DFT results

We ran HSEsol on AlGa3S4Sn4 (No. 6) (P = 4.5 GPa) (remark: doubtful: the cells may differ in a second way, such as a distortion that only some of them made, so their differences needn't come from the stated change) and found that its density of states N(E) averaged over approximately EF ± 0.4 eV is 0.216 states/eV per atom.